[r2SCAN meta-GGA] Li₂SnSe₂Cl₂ in R3̄m: B0 = 19 GPa
[r2SCAN meta-GGA] AuAsTe in C2/c, temperature: 600, carriers: holes, doping: 19: Fröhlich scattering rate for holes in the pristine material at 600 K = 8.9 per ps, valence-band deformation potential = 1.9 eV, high-frequency dielectric constant used as input to AMSET = 30.2